With r²SCAN, we obtain for Mo3ReS5TeSe2 [Pm] (remark: doubtful: it includes the strain energy of another functional's geometry) an E_form of -0.7 eV per atom.
Calculations on the neutral point defect H_i in TiNbAl6 [C2/m, #12] (24-atom supercell) with rVV10 yield a density of states within about 0.4 eV of the Fermi energy of 0.257 states/eV per atom.
With PBEsol+D3, we obtain for the neutral point defect v_Cd (site 1 of 2) in ordered Mg0.4Cd0.4Zn0.2Te [Cm, #8] (30-site supercell, all Δμ = 0 relative to the elemental phases) (remark: doubtful: it includes the strain energy of another functional's geometry) a defect formation energy of 2.8 eV.
Calculations on a sheet of Ga6TeSe2S3 with PBEsol (remark: doubtful) yield an electron affinity of 4.0 eV.
Calculations on the (001) surface of ScLuO3 [C2/m, #12] (5.9-Å-thick slab) with PBEsol yield a theoretical min. direct gap of 3.645 eV.
With r²SCAN, we obtain for MgZn2S3 [R3m, #160] a theoretical widest DOS gap near the Fermi level E_F of 2.914 eV and a theoretical energy of the lowest unoccupied state relative to the highest occupied state of 2.914 eV.
With PBE, we obtain for the neutral point defect v_Ge (3-fold site) in ordered Sn0.25Si1.25Ge0.5C [P3m1, #156] (48-atom supercell) an average displacement of first-nearest-neighbor atoms away from the defect site of -0.454 Å and a maximum host-atom displacement Δr_max of 0.498 Å.
With vdW-DF, we obtain for Rh3Bi2S2 [C2/m] a density of states within about 0.4 eV of the Fermi energy of 0.575 states/eV per atom.